Computed values

[r2SCAN] LaPd2Si2 [P4/nmm]: La-site Vzz = 3.42 ×10²¹ V/m², electric field gradient asymmetry η at the lanthanum nucleus = 0.00, magnitude of CQ(La) = 17.0 MHz, maximum lanthanum nuclear quadrupole resonance (NQR) frequency = 3.65 MHz
[r2SCAN+U] Ca₂Fe(PO₄)₂·4H₂O [P1̄, No. 2]: magnetic moment = 0.2 μB/atom
[r2SCAN] Pd₄SnAs [Pnma, No. 62]: mean atomic volume = 16 Å³/atom
[r2SCAN] LiScPdIn [F4̄3m, No. 216]: optical absorption per unit volume of a small spherical particle in water between 400 and 700 nm = 13 μm²/μm³, optical absorption per unit volume of a small spherical particle in water between 700 and 1350 nm = 8.1 μm²/μm³
[r2SCAN] L10 MnPd [P4/mmm]: formation enthalpy = -0.5 eV/atom
[r2SCAN shifted to the HSE06 gap] Pa2O4Te [R-3m]: zero-frequency electronic refractive index = 3.99, high-frequency dielectric constant = 16.0, optical constant n at 589 nm = 3.19, birefringence in the long-wavelength limit = 0.157, optical anisotropy Δn (589 nm) = 0.911, direct optical absorption onset E_onset at 1 μm⁻¹ = 0.72 eV
[r2SCAN] TlBaSeBr [R3̄m, No. 166]: r2SCAN gap without SOC = 2.22 eV
[r2SCAN+rVV10 shifted to the HSE06 gap] Ca₂CdBr₆ [C2/m, No. 12]: n (λ = 589 nm, E at 29° to a) = 1.86, refractive index at 589 nm at 41° to the c axis = 1.90, nb(589 nm) = 1.90
[r2SCAN+U shifted to the HSE06 gap] CeSiBO5 [P31]: ordinary index no at 589 nm (E ⊥ c) = 1.72, nc(589 nm) = 1.73
[r2SCAN] Sc12Co6Ga [Im-3]: average net Bader charge per Sc atom = 1.25 e, average net Bader charge per Co atom = -1.88 e, average net Bader charge per Ga atom = -2.57 e
[r2SCAN+rVV10] RbLaHgCl₆ [P3̄1c, No. 163]: magnitude of CQ(La) = 5.83 MHz, maximum lanthanum nuclear quadrupole resonance (NQR) frequency = 1.25 MHz, Cl-site Vzz = 6.87 ×10²¹ V/m², electric field gradient asymmetry η at the chlorine nucleus = 0.58, magnitude of CQ(Cl) = 13.6 MHz, maximum chlorine nuclear quadrupole resonance (NQR) frequency = 7.16 MHz
[r2SCAN+rVV10] SrCaRhZn [R3m]: spectral width of the hyperbolic regime = 0.00 eV, average interband ε₂ between 800 and 2500 nm = 23
[r2SCAN+U shifted to the HSE06 gap] BaLaNiRuO₆ [I4̄, No. 82]: ordinary index no at 589 nm (E ⊥ c) = 2.58, nc(589 nm) = 2.60
[r2SCAN] Y4AsP2Se [P2/m]: minimum yttrium–phosphorus bond distance d_min = 2.80 Å, minimum yttrium–arsenic bond distance d_min = 2.89 Å, minimum yttrium–selenium bond distance d_min = 2.93 Å
[r2SCAN] CaZnOSe [Pca2₁, No. 29]: me* (DOS) = 0.25 m_0, conduction band effective density of states Nc at room temperature = 3.2e+18 cm⁻³, CB1–CB2 separation = 1.25 eV, effective hole mass = 1.9 m_0, effective hole mass for density of states calculations = 3.3 m_0, 300 K effective density of valence-band states NV = 1.5e+20 cm⁻³
[r2SCAN shifted to the HSE06 gap] Rb₂CdP₂O₆ [R3̄m, No. 166]: zero-frequency electronic refractive index = 1.70, high-frequency dielectric constant = 2.91, optical constant n at 589 nm = 1.72, birefringence in the long-wavelength limit = 0.001, optical anisotropy Δn (589 nm) = 0.006, Abbe number Vd = 51
[r2SCAN] Ho₂Au [Pnma, No. 62]: formation enthalpy = -0.7 eV/atom
[r2SCAN] Zr4InAl [C2/m]: worst-axis resistivity scaling figure of merit ρ0 × λ = 33.7 ×10⁻¹⁶ Ω m²
[r2SCAN] La2PtIn3 [P63/mmc]: worst-axis resistivity scaling figure of merit ρ0 × λ = 31.2 ×10⁻¹⁶ Ω m²
[r2SCAN] TaNb2W3Mo6 [Immm]: 450 nm reflectance = 56 %, 550 nm reflectance = 53 %, 633 nm reflectance = 58 %, 650 nm reflectance = 59 %
[r2SCAN+U+rVV10] Fr₃FeBr₅ [Ibam, No. 72]: formation enthalpy = -1.6 eV/atom
[r2SCAN] Zr₂WB₆ [P6/mmm, No. 191]: DOS at EF with SOC = 0.27 per eV per atom, atomization energy per atom with SOC = 6.94 eV/atom
[r2SCAN] Y₅RhZn₄ [P4/mmm, No. 123]: minimum yttrium–rhodium bond distance d_min = 2.99 Å, minimum yttrium–zinc bond distance d_min = 3.06 Å
[r2SCAN+rVV10 shifted to the HSE06 gap] MgAl₂Te₂Se₂ [P1, No. 1]: zero-frequency electronic refractive index = 2.42, high-frequency dielectric constant = 5.84, optical constant n at 589 nm = 2.56, birefringence in the long-wavelength limit = 0.039, optical anisotropy Δn (589 nm) = 0.058, Abbe number Vd = 13
[r2SCAN] Sr₃TeO₄I₂ [Amm2, No. 38]: number of electrons in occupied 5s states per Te atom = 1.4, band center ε_5s − E_VBM of occupied Te states = -8.15 eV, number of electrons in occupied 5p states per Te atom = 2.0, band center ε_5p − E_VBM of occupied Te states = -3.84 eV, number of electrons in occupied 5p states per I atom = 5.7, band center ε_5p − E_VBM of occupied I states = -1.52 eV
[HSE06] CuFeAlO₄ [C222₁, No. 20]: theoretical minimum vertical gap between the valence and conduction bands = 3.28 eV
[r2SCAN+rVV10] Ca₃Bi₂O [Cmcm, No. 63]: real part ε1 of the complex permittivity for 633 nm light = 2.2, ε2 at 633 nm = 0.93
[r2SCAN] HfIrPdAl [F4̄3m, No. 216]: average QTAIM atomic volume of Hf = 12.0 Å³, average QTAIM atomic volume of Ir = 25.5 Å³, average QTAIM atomic volume of Pd = 18.9 Å³, average QTAIM atomic volume of Al = 7.3 Å³
[HSE06] Y₃Ag₃HfSe₈ [R3̄m, No. 166]: theoretical minimum vertical gap between the valence and conduction bands = 2.09 eV, theoretical electronic band gap Eg with SOC included = 1.92 eV, theoretical minimum direct band gap with spin-orbit coupling = 1.96 eV
[r2SCAN] Li₁₆Ta₂ON₈ [R3̄, No. 148]: magnitude of CQ(O) = 0.514 MHz, maximum oxygen nuclear quadrupole resonance (NQR) frequency = 0.154 MHz
[r2SCAN] Bi₄Cu₃V₂O₁₄ [P1̄, No. 2]: minimum vanadium–oxygen bond distance d_min = 1.69 Å, minimum copper–oxygen bond distance d_min = 1.91 Å, minimum bismuth–oxygen bond distance d_min = 2.24 Å
[r2SCAN+rVV10] C₂₄H₃₇AuCl₄O₁₀ [P1̄, No. 2]: minimum hydrogen–oxygen bond distance d_min = 0.98 Å, minimum hydrogen–carbon bond distance d_min = 1.08 Å, minimum carbon–oxygen bond distance d_min = 1.36 Å, minimum gold–chlorine bond distance d_min = 2.29 Å